DFT results

[r²SCAN+D3(BJ)] CuHg2BSe4 in I-4 (remark: doubtful: it includes the strain energy of another functional's geometry): formation energy = -0.21 eV atom⁻¹
[SOGGA11] Pd4Ag2ZnHg in Pmmm, 3 + 3 superlattice: formation energy = -0.24 eV atom⁻¹
[MACE-MPA-0 (machine-learned potential)] CdTiGa2 in P4/mmm: formation energy = -0.23 eV atom⁻¹
[r²SCAN+D3(BJ)] IrTeF in P3m1 (remark: doubtful: two programs disagree under rev-vdW-DF2): formation energy = -0.75 eV atom⁻¹
[r²SCAN+D3(BJ)] Y2GaSn2 intermetallic in Immm (remark: doubtful: it includes the strain energy of another functional's geometry): formation energy = -0.71 eV atom⁻¹
[DFT-r2SCAN] Ni3Sb (nickel antimonide) in Pm-3m: formation energy = -0.11 eV atom⁻¹; vs experimental value: Ni3Sb (δ, Pmmn): formation enthalpy = -75.3 kJ/mol, or -0.195 eV/atom
[DFT-HSE06] CuInTe2 in Pmn21: formation energy = -0.37 eV atom⁻¹; vs experimental value: CuInTe2 (I-42d): formation enthalpy = -107.1 kJ/mol
[DFT-HSE06] Pt2Ag intermetallic in P-3m1: formation energy = -0.03 eV atom⁻¹
[DFT-r2SCAN] MnCuCo4Sn2 intermetallic in P4/mmm, (1+1) SL (remark: doubtful: it relaxed to a cell whose proportions differ from the given one's by over 8%): formation energy = 0.09 eV atom⁻¹
[SevenNet-l3i5 (machine-learned potential)] LaMnGa in P4/nmm: formation energy = -0.23 eV atom⁻¹
[DFT-r2SCAN] HgCdSSe in R3m: formation energy = -0.49 eV atom⁻¹
[DFT (LDA)] V2Pd in P4/nmm (remark: doubtful: it includes the strain energy of another functional's geometry): formation energy = -0.17 eV atom⁻¹
[PET-OMat-S (machine-learned potential)] chalcopyrite magnesium silicon arsenide in I-42d: formation energy = -0.30 eV atom⁻¹
[WC] IrCd4 intermetallic in Ccce (remark: doubtful: it includes the strain energy of another functional's geometry): formation energy = 0.22 eV atom⁻¹
[DFT-HSE06] BaSrNi2S6 (barium strontium nickel sulfide) in P-6m2, (1+1) SL: formation energy = -0.98 eV atom⁻¹
[DFT-PBEsol] Al2SbAs in Cmmm, (3+3) SL: formation energy = -0.19 eV atom⁻¹